Calculated properties

According to r²SCAN+rVV10, the reaction Mg (adatom) + Ga (top layer) → Mg (top layer) + Ga (adatom) (an adatom's exchange into the top layer) on GaP(110) clean surface (surface cell area 1.25 nm²) has a minimum possible magnitude of the imaginary frequency at the saddle point of 52 cm^-1. According to r²SCAN+rVV10, the etch step (*GeH)(*Si)2Si(OH) + HBr(g) → (*GeH)(*Si)2SiBr + H2O(g) (HBr replacing OH) on Si0.5Ge0.5(100) surface with OH on the Si atom and H on the Ge atom of every dimer, on alternating sides of the dimer row (Si site with initial bond lengths Si–O 1.66 Å, Si–Si 2.35 and 2.36 Å, Si–Ge 2.47 Å, cleavage of the 1.66 Å bond, 1.22 nm² surface cell) (remark: one random arrangement of the alloy; so low a frequency is only rough) has a lower limit on the imaginary-mode frequency ν_i at the saddle point of 77 cm^-1. According to r²SCAN+rVV10, the reaction In(CH3)3(g) → In(CH3)2* + CH3* (dissociative adsorption; In(CH3)2 goes to the P atom and CH3 to the In atom) at two top atoms that face each other across a trough (bare In and bare P) on clean InP(110) (1.47 nm² cell) (remark: the saddle covers only a later part of the step; the saddle may be that of another motion; so low a frequency is only rough) has a lower limit on ν_i of the TS imaginary mode of 73 cm^-1. According to r²SCAN+rVV10, the etch step SF4(g) → F (on 1 Ge) + SF3 (on 1 Ge) (SF4 breaking its S-F bond) on bare Ge(111), with adatoms and rest atoms (2×2) (1.66 nm² supercell) (remark: so low a frequency is only rough) has a lower limit on the imaginary-mode frequency ν_i at the saddle point of 122 cm^-1.